Computed values

Compound, Space group, Functional, Electronic contribution to the dielectric constant from r2SCAN, measured
SnInBr3, "R3c, no. 161", r²SCAN, 4.46, -
ZnTe, "P6422, no. 181", r²SCAN, 10.86, "ZnTe (zincblende, F-43m): electronic permittivity = 7.3"
Na2W2O7, Cmc21, r²SCAN, 4.30, -
AlGaAsP, "R3m, no. 160", r²SCAN, 8.96, -
Bi2Ba2O5, "P21/c, no. 14", r²SCAN, 4.76, -
monoclinic AlGaO3, -, r²SCAN, 3.34, -
Cd2MgTe3, "Cc, no. 9", r²SCAN, 6.44, -
Sr2AlNbO6, Fm-3m, r²SCAN, 4.24, -